Simulation summary

TASK run on interstitially incorporated H close to where the SiO2 film meets the Si(001) substrate in model 2, 0.4 Å into the Si from interface 2, bonded to 2 Si at charge +1, bonded to 1 Si at charge -1 (remark: one site in one model; its depth differs with its charge; the same calculation in HSE06 missed its lab check) finished: +1/-1 trap level above the silicon valence band edge = 0.61 eV